crystal  space group  system  method  remark  result
AlN  -  chromium substituting for aluminum, μ_tot(q = 0) = 3 μB, μ_tot(q = -1) = 4 μB  HISS  such values missed their lab check  relaxation energy (charge 0, from the geometry of charge -1) 0.91 eV; Huang Rhys factor (charge 0, from the geometry of charge -1) 11; effective phonon energy (charge 0, along the 0/-1 configuration coordinate) 75 meV; relaxation energy (charge -1, from the geometry of charge 0) 0.91 eV; Huang Rhys factor (charge -1, from the geometry of charge 0) 12; effective phonon energy (charge -1, along the 0/-1 configuration coordinate) 70 meV
beta-Si3N4  -  hydrogen-silicon pair (H_{i}–Si_{N}), at the N site with 3 Si neighbors (average distance 1.74 Å), spin moment 0 μB in the 0 charge state and 1 μB in the -1 charge state  HISS  one charge is never the lowest (negative U); such values missed their lab check  relaxation energy (charge 0, from the geometry of charge -1) 1.83 eV; relaxation energy (charge -1, from the geometry of charge 0) 1.05 eV
GaN  -  vacancy-phosphorus pair (V_{Ga}–P_{N}), μ_tot(q = -2) = 1 μB, μ_tot(q = -3) = 0 μB  DFT (r2SCAN)  the same atoms are lower as another defect; one charge would lose its carrier to a band; such values missed their lab check  relaxation energy (charge -2, from the geometry of charge -3) 0.41 eV; Huang Rhys factor (charge -2, from the geometry of charge -3) 10; effective phonon energy (charge -2, along the -2/-3 configuration coordinate) 30 meV; relaxation energy (charge -3, from the geometry of charge -2) 0.42 eV; Huang Rhys factor (charge -3, from the geometry of charge -2) 11; effective phonon energy (charge -3, along the -2/-3 configuration coordinate) 31 meV
rhombohedral LaAlO3  R-3c  Ca on La's site, net spin 2 μB at charge +1 and 1 μB at charge 0  HISS  from an extrapolated curve; such values missed their lab check  relaxation energy (charge +1, from the geometry of charge 0) 1.15 eV; Huang Rhys factor (charge +1, from the geometry of charge 0) 32
monoclinic HfO2  P21/c  Mg on Hf's site next to a vacancy of O, on the O site with 3 Hf neighbours at a mean 2.08 Å, net spin 1 μB at charge +1 and 0 μB at charge 0  HISS  one charge is never the lowest (negative U); such values missed their lab check  relaxation energy (charge +1, from the geometry of charge 0) 1.51 eV; Huang Rhys factor (charge +1, from the geometry of charge 0) 44; effective phonon energy (charge +1, along the +1/0 configuration coordinate) 30 meV; relaxation energy (charge 0, from the geometry of charge +1) 1.66 eV; Huang Rhys factor (charge 0, from the geometry of charge +1) 45; effective phonon energy (charge 0, along the +1/0 configuration coordinate) 33 meV
cubic In2O3  -  vacancy-titanium pair (V_{In}–Ti_{In}), first In site 6-coordinate by O, mean 2.18 Å, second In site 6-coordinate by O, mean 2.19 Å, spin-only moments 1 μB (charge -1) and 0 μB (charge -2), charge -1 in a higher-lying local minimum  DD-r2SCAN  one charge is never the lowest (negative U); such values missed their lab check  relaxation energy (charge -1, from the geometry of charge -2) 1.11 eV; Huang Rhys factor (charge -1, from the geometry of charge -2) 34; effective phonon energy (charge -1, along the -1/-2 configuration coordinate) 29 meV; relaxation energy (charge -2, from the geometry of charge -1) 1.23 eV; Huang Rhys factor (charge -2, from the geometry of charge -1) 34; effective phonon energy (charge -2, along the -1/-2 configuration coordinate) 33 meV
InGaZnO4  P2/m  fluorine-lithium pair (F_{i}–Li_{Zn}), cation-ordered structure, total magnetic moment 3 μB for q = +1 and 2 μB for q = 0, metastable configuration at q = 0  DD-r2SCAN  the same atoms are lower as another defect; from an extrapolated curve; such values missed their lab check  relaxation energy (charge +1, from the geometry of charge 0) 1.05 eV; Huang Rhys factor (charge +1, from the geometry of charge 0) 37
alpha-quartz SiO2  P3221  Zr on Si's site next to interstitial O, net spin 2 μB at charge +2 and 1 μB at charge +1  DFT (r2SCAN)  it has rearranged away from the named sites; from an extrapolated curve; such values missed their lab check  relaxation energy (charge +2, from the geometry of charge +1) 1.74 eV
MgO  -  palladium substituting for magnesium, μ_tot(q = 0) = 2 μB, μ_tot(q = -1) = 1 μB  DFT (r2SCAN)  such values missed their lab check  relaxation energy (charge 0, from the geometry of charge -1) 1.28 eV; Huang Rhys factor (charge 0, from the geometry of charge -1) 20; effective phonon energy (charge 0, along the 0/-1 configuration coordinate) 58 meV; relaxation energy (charge -1, from the geometry of charge 0) 1.31 eV; Huang Rhys factor (charge -1, from the geometry of charge 0) 20; effective phonon energy (charge -1, along the 0/-1 configuration coordinate) 58 meV
GaAs  -  iron at an interstitial site, spin-polarized, total moment 4 μB at charge state +2 and 3 μB at charge state +1, not the lowest-energy structure but a metastable one at charge state +2  DFT (r2SCAN)  one charge would lose its carrier to a band; from an extrapolated curve; such values missed their lab check  relaxation energy (charge +2, from the geometry of charge +1) 0.12 eV; Huang Rhys factor (charge +2, from the geometry of charge +1) 11
HfZrO4  Pc  hydrogen-tantalum pair (H_{i}–Ta_{Hf}), μ_tot(q = +2) = 0 μB, μ_tot(q = +1) = 1 μB  DFT (r2SCAN)  one charge is never the lowest (negative U); the pair isn't bound at some charges; from an extrapolated curve; such values missed their lab check  relaxation energy (charge +1, from the geometry of charge +2) 0.69 eV; Huang Rhys factor (charge +1, from the geometry of charge +2) 13
sinoite (Si2N2O)  -  titanium substituting for silicon, spin-polarized, total moment 2 μB at charge state -2 and 1 μB at charge state -3, not the lowest-energy structure but a metastable one at charge state -2  DFT (r2SCAN)  one charge is never the lowest (negative U); a lower electronic state was found; such values missed their lab check  relaxation energy (charge -2, from the geometry of charge -3) 1.00 eV; Huang Rhys factor (charge -2, from the geometry of charge -3) 17; effective phonon energy (charge -2, along the -2/-3 configuration coordinate) 49 meV; relaxation energy (charge -3, from the geometry of charge -2) 1.17 eV; Huang Rhys factor (charge -3, from the geometry of charge -2) 18; effective phonon energy (charge -3, along the -2/-3 configuration coordinate) 57 meV
wurtzite BeO  P63mc  vacancy of O, net spin 1 μB at charge +1 and 0 μB at charge 0  DFT (r2SCAN)  such values missed their lab check  relaxation energy (charge +1, from the geometry of charge 0) 1.83 eV; Huang Rhys factor (charge +1, from the geometry of charge 0) 22; effective phonon energy (charge +1, along the +1/0 configuration coordinate) 74 meV; relaxation energy (charge 0, from the geometry of charge +1) 1.79 eV; Huang Rhys factor (charge 0, from the geometry of charge +1) 20; effective phonon energy (charge 0, along the +1/0 configuration coordinate) 81 meV
4H-SiC  P63mc  vanadium (V, which isn't a vacancy) on Si's site next to interstitial H, on the hexagonal site of Si, net spin 2 μB at charge 0 and 1 μB at charge -1, in a metastable form at charge 0  HISS  a lower electronic state was found; such values missed their lab check  relaxation energy (charge 0, from the geometry of charge -1) 2.16 eV; relaxation energy (charge -1, from the geometry of charge 0) 1.34 eV
rutile GeO2  P42/mnm  copper substituting for germanium, μ_tot(q = 0) = 3 μB, μ_tot(q = -1) = 2 μB  HISS  such values missed their lab check  relaxation energy (charge 0, from the geometry of charge -1) 1.28 eV; Huang Rhys factor (charge 0, from the geometry of charge -1) 29; effective phonon energy (charge 0, along the 0/-1 configuration coordinate) 38 meV; relaxation energy (charge -1, from the geometry of charge 0) 1.30 eV; Huang Rhys factor (charge -1, from the geometry of charge 0) 27; effective phonon energy (charge -1, along the 0/-1 configuration coordinate) 42 meV
monoclinic ZrO2  P21/c  Y on Zr's site, net spin 2 μB at charge +1 and 1 μB at charge 0, in a metastable form at charge +1  DD-r2SCAN  the same atoms are lower as another defect; from an extrapolated curve; such values missed their lab check  relaxation energy (charge +1, from the geometry of charge 0) 1.11 eV; Huang Rhys factor (charge +1, from the geometry of charge 0) 28